DFT results

We ran PBEsol on NiSiV (F4̄3m) and found that its net spin moment is 0.3 Bohr magnetons per atom. When a 2D slab of HfSe₄Zr (+1% in-plane biaxial strain) is calculated with PBE, the ionization energy is 5.7 eV. We ran r2SCAN on CNbSiTa (R3m) and found that its crystallographic density D_x is 9.227 g/cm3, its mean NN distance is 2.319 Å, its cell parameter a is 3.169 Å, its unit-cell edge length c is 19.49 Å and its ⟨d_NN⟩ (Nb site, 3-fold coordination) is 2.189 Å. When AuNa₂ (I4/mcm) is calculated with PBE, the ΔE_f is -0.3 eV atom⁻¹. When Si₄Ti₃Zr (Cmc2₁) (under biaxial strain of -3% in the (100) plane) is calculated with r2SCAN, the N(E) within ~0.4 eV of E_F is 0.331 states/eV per atom, the strain energy is 26.95 meV/atom and the average in-plane stress (tensile positive) is -9.859 GPa. We ran PBE on half-Heusler HfPtGe (F-43m) (remark: doubtful) and found that its average electron effective mass is 0.27 m_e. We ran WC on a 2D slab of C₂SbV and found that its calculated minimum vertical band gap is 1.451 eV. When C₂SiTi (P3m1) (+3% biaxial (0001) strain at constant perpendicular cell length) is calculated with optB88-vdW (remark: doubtful), the average electron effective mass is 0.90 m_e. When Ga₃In₄N₃Sb₄ (Cm) (under 1.5 GPa) is calculated with r2SCAN, the cell parameter a is 17.51 Å, the lattice constant b is 3.990 Å, the unit-cell edge length c is 9.766 Å, the crystallographic density D_x is 6.351 g/cm3, the mean NN distance is 2.283 Å and the ⟨d_NN⟩ (N site, 4-fold coordination) is 2.203 Å. When As₃Rb₅Sr₂ (I4/mmm) is calculated with MACE-MPA-0 (machine-learned potential) (remark: without LO-TO splitting), the highest-frequency Γ mode without LO–TO splitting is 125 cm-1. We ran PBE on CoFe₆ (C2/m) (-1.5% strain along [001], no Poisson relaxation) (remark: doubtful) and found that its strain energy is 2.746 meV/atom. We ran MACE-MPA-0 (machine-learned potential) on Ga4Al4Sb3As5 (Pm) (remark: without LO-TO splitting) and found that its highest-frequency Γ mode without LO–TO splitting is 334 cm-1. When GeO₄Si (P2₁) (under biaxial strain of +1% in the (001) plane) is calculated with PET-MAD-S 1.6 (machine-learned potential), the V/N is 15 Å³/atom. When cubic perovskite calcium tin oxide (Pm3̄m) is calculated with LDA (VWN), the average electron effective mass is 0.20 m_e. When Ba₂IrO₆Sr (Fm3̄m) (-3% axial strain in the [001] direction) is calculated with PBEsol (remark: not the ground state; doubtful), the N(E) within ~0.2 eV of E_F is 0.365 states/eV per atom, the largest local magnetic moment (spin contribution) is 1.321 μB and the strain energy is 0.675 meV/atom. When HgZnS2 (P3m1) (at 3 GPa) is calculated with PBEsol, the hole eff. mass (directional harmonic avg.) is 0.199 m_e.